{"formula": "monoclinic HgPdS2", "sg": "P21/c", "xc": "HSE06", "calculated band gap [eV]": 1.49}
{"formula": "AgBeBO3", "sg": "P1", "xc": "r²SCAN+rVV10", "calculated band gap [eV]": 1.84}
{"formula": "hexagonal Ir2B", "sg": "P63/mmc", "xc": "r2SCAN", "calculated band gap [eV]": 0.00}
{"formula": "tetragonal Cs2Ba3GeCl4", "sg": "I4/mmm", "xc": "HSEsol", "calculated band gap [eV]": 0.00}
{"formula": "monoclinic K2MgHfSe4", "sg": "P2/m", "xc": "r²SCAN+rVV10", "calculated band gap [eV]": 1.32}
{"formula": "orthorhombic Li(NH3)Br", "sg": "Pmn21", "xc": "HSE06", "calculated band gap [eV]": 5.82}
{"formula": "tetragonal Cs2PbHgTe4", "sg": "I-42m", "xc": "HSE06", "calculated band gap [eV]": 0.60}
{"formula": "monoclinic Ba3MgMn2O6", "sg": "C2", "xc": "HSE06", "calculated band gap [eV]": 2.54}